Computed values

According to r2SCAN ΔSCF on HSE06 geometries, a Si atom (bonded to 1 B at 2.07 Å, 2 Si at 2.35 to 2.36 Å and 1 Ge at 2.45 Å; bonded to the added B; 0.8 Å into the Si0.75Ge0.25 from the interface) at a Si dangling bond (backed by two O and one Si) with B in place of the Si (charge 0; 1.1 Å into the amorphous SiO2 from the interface) in a stack of SiO2 on Si0.75Ge0.25(110) biaxially strained to the Si lattice constant (remark: atoms' shifts narrowly missed their lab check; one small model of the interface; the frozen core made Si's shifts 12% too large in test molecules) has a Si 2p core-level shift relative to the mean binding energy inside defect-free Si0.75Ge0.25 of -0.13 eV.